Computed values

DFT (r2SCAN) run on Re3 Si1 U2 in P63/mmc finished: ρ = 16.91 g/cm3, atomisation energy per atom = 6.60 eV/atom, Fermi-level density of states = 0.954 per eV per atom
DFT (r2SCAN) run on HfFe4Si2 in P42/mnm, no spin finished: ρ = 8.96 g/cm3, atomisation energy per atom = 5.06 eV/atom, Fermi-level density of states = 1.202 per eV per atom
rev-vdW-DF2 run on Cs2Sn2Se3 in P213 finished: ρ = 4.80 g/cm3
DFT (r2SCAN) run on B9 Be1 H3 O16 in P1 finished: ρ = 2.97 g/cm3, energy relative to the most stable decomposition products = 35 meV/atom, atomisation energy per atom = 6.19 eV/atom
DFT (r2SCAN) run on Na2MnAlH6 in Fm-3m finished: ρ = 2.64 g/cm3, atomisation energy per atom = 2.34 eV/atom
r2SCAN+rVV10 run on Mn1 Ru2 Se5 in Cmc21 finished: ρ = 7.52 g/cm3, energy relative to the most stable decomposition products = 53 meV/atom, atomisation energy per atom = 4.39 eV/atom, Fermi-level density of states = 0.02 per eV per atom
DFT (r2SCAN) run on H6 Ir1 Sc1 in R-3m finished: ρ = 6.64 g/cm3, energy relative to the most stable decomposition products = 101 meV/atom, atomisation energy per atom = 3.45 eV/atom
DFT (r2SCAN) run on Bi4 Ca1 Cs2 Mg1 Mn2 in P42/mcm finished: ρ = 5.80 g/cm3, atomisation energy per atom = 2.49 eV/atom, Fermi-level density of states = 0.388 per eV per atom
DFT (r2SCAN) run on FeSe2 in P-421m finished: ρ = 4.68 g/cm3, energy relative to the most stable decomposition products = 169 meV/atom, atomisation energy per atom = 3.39 eV/atom; vs experimental value: FeSe2 (ferroselite, Pnnm): density = 7.2 g/cm³ (directly measured, natural mineral)
r2SCAN+rVV10 run on NiHf2GeTe5 in P63/mmc finished: ρ = 8.00 g/cm3, energy relative to the most stable decomposition products = 351 meV/atom, atomisation energy per atom = 4.25 eV/atom, Fermi-level density of states = 0.61 per eV per atom
DFT (r2SCAN) run on Fe1 Ir3 in I-43m finished: ρ = 19.05 g/cm3, energy relative to the most stable decomposition products = 80 meV/atom, atomisation energy per atom = 6.54 eV/atom, Fermi-level density of states = 0.87 per eV per atom; vs experimental value: Fe1 Ir3 (chengdeite, Pm-3m): density = 19.3 g/cm³ (X-ray density)
r2SCAN+U run on CuNi2PtO5 in C2/m finished: ρ = 7.90 g/cm3, energy relative to the most stable decomposition products = 63 meV/atom
DFT (r2SCAN) run on Bi2 Mo1 O6 in Cmce finished: ρ = 8.41 g/cm3, energy relative to the most stable decomposition products = 57 meV/atom, atomisation energy per atom = 4.69 eV/atom; vs experimental value: Bi2 Mo1 O6 (γ, Pca21): density = 8.26 g/cm³ (observed density)
r2SCAN+U+rVV10 run on Cu2 Fe1 La1 Mn1 O12 Tc3 in P1 finished: ρ = 6.64 g/cm3, energy relative to the most stable decomposition products = 10 meV/atom
DFT (r2SCAN) run on MnGeO3 in P63/mmc finished: ρ = 5.31 g/cm3, energy relative to the most stable decomposition products = 158 meV/atom, atomisation energy per atom = 4.86 eV/atom; vs experimental value: MnGeO3 (orthopyroxene, Pbca): density = 4.777 g/cm³ (calculated from lattice constants, X-ray diffraction)
DFT (r2SCAN) run on Hf7SiO16 in P1 finished: ρ = 9.46 g/cm3, energy relative to the most stable decomposition products = 96 meV/atom, atomisation energy per atom = 7.56 eV/atom
DFT (r2SCAN) run on Co1 In1 Sn2 in P21/m finished: ρ = 7.89 g/cm3, energy relative to the most stable decomposition products = 54 meV/atom, atomisation energy per atom = 3.36 eV/atom, Fermi-level density of states = 0.37 per eV per atom
r2SCAN+rVV10 run on Mo3 Te5 in Pm finished: ρ = 7.49 g/cm3, energy relative to the most stable decomposition products = 37 meV/atom, atomisation energy per atom = 4.08 eV/atom
r2SCAN+U+rVV10 run on copper metasilicate in Pbca finished: ρ = 4.35 g/cm3, energy relative to the most stable decomposition products = 41 meV/atom
DFT (r2SCAN) run on B6 F40 Mg3 Si4 in P-3 finished: ρ = 2.39 g/cm3, energy relative to the most stable decomposition products = 7 meV/atom, atomisation energy per atom = 5.13 eV/atom
DFT (r2SCAN) run on B4 Co1 Ti1 in Pbam finished: ρ = 5.17 g/cm3, atomisation energy per atom = 6.23 eV/atom, Fermi-level density of states = 0.356 per eV per atom
DFT (r2SCAN) run on O4 S1 Sr2 W1 in P-1 finished: ρ = 5.15 g/cm3, atomisation energy per atom = 5.94 eV/atom
DFT (r2SCAN) run on C2 Mn5 V1 in P21/m finished: ρ = 6.91 g/cm3, energy relative to the most stable decomposition products = 153 meV/atom, atomisation energy per atom = 4.56 eV/atom, Fermi-level density of states = 0.43 per eV per atom
r2SCAN+rVV10 run on Bi1 Ca2 Li1 O1 in P4/mmm finished: ρ = 5.14 g/cm3, energy relative to the most stable decomposition products = 63 meV/atom, atomisation energy per atom = 4.12 eV/atom